First-principles data

hydroxylated anatase TiO₂(001) with 4.7 × 10¹⁴ terminal OH cm⁻² and 6.2 × 10¹⁴ adsorbed HF cm⁻², 1.28 nm² cell; r2SCAN+rVV10 (remark: a rebuilt layer, which a real surface needn't reach; from a provisional projection); mean F-Ti ICOHP (added F bonded to 2 Ti): -3.27 eV; mean F-Ti bond order ICOBI (added F bonded to 2 Ti): 0.37